Simulation summary

compound; symmetry; functional; remark; bulk modulus [GPa]
BeAg₂SiTe₄; I-42m; GGA-PBEsol; -; 53
CaAg2Au3; R3m; PET-OMAD-S (machine-learned potential); -; 103
Li₂YGaTe₄; I-4; GGA-PBEsol; -; 26
Pd₂CuSn₄; R-3m; GGA-PBEsol; -; 96
NaBe₄Sb₃; R-3m; PET-OMat-S (machine-learned potential); -; 40
Cd₂GeSiAs₂P₂; C2; PET-OMAD-S (machine-learned potential); -; 69
AlMo₅; Cmmm; GGA-PBEsol; -; 239
Fe6BGe2; P-62m; MACE-MPA-0 (machine-learned potential); -; 157
SrMgTe₂; R-3m; DFT-LDA; -; 46
Zn7S2Te5; R3m; GGA-PBEsol; -; 55
SrNiCuSi; P-6m2; GGA-PBEsol; -; 78
TaV₂Ge₆; C222; PET-OMat-S (machine-learned potential); -; 141
MgZn₅Te₂Se₄; Cm; MACE-MPA-0+D3(BJ) (machine-learned potential); -; 54
Rb₃TeO₃F₃; R3; SevenNet-l3i5 (machine-learned potential); -; 30
Ca4Mg4SnGe3; I4mm; HSE; -; 46
CaLaPd₂Sb₂; P-3m1; r²SCAN; -; 71
MgCuAl; Imma; PET-OMAD-S (machine-learned potential); -; 83
Sr₃Lu₂O₅Te; P4/mmm; GGA-PBEsol; -; 83
SrCdIn₂Sn; I4mm; SevenNet-0 (machine-learned potential); -; 32
Hf₅Hg; P4/mmm; HSE; -; 112
Pt₂CuLi; Fm-3m; HSEsol; -; 174
Ti₂NbIr₉; P-3m1; GGA-PBEsol; -; 336
Sn3GeS8; P1; PET-MAD-S 1.6 (machine-learned potential); -; 13
NiAuAl₂; P3m1; EAM (force field); doubtful: it relaxed to a cell whose proportions differ from the given one's by over 8%; 104
Sr₃Ca₅N₄F₄; Cm; HSE; -; 61
Mg4Ag3In; P4/mmm; HSE; -; 57
Hf₂BiN; P6₃/mmc; PET-OMat-S (machine-learned potential); doubtful: it relaxed to a cell whose proportions differ from the given one's by over 8%; 135
Na₂AgInSe₂; P-6m2; GGA-PBEsol; -; 34
VNb₂TaC₄; Pmm2; GGA-PBEsol; -; 322
NbNi2Si2; I4/mmm; HSE; -; 212
Na2MoO2Se2; C2/c; r²SCAN; -; 15
GaVO₄; Cmcm; PET-OMAD-S (machine-learned potential); -; 99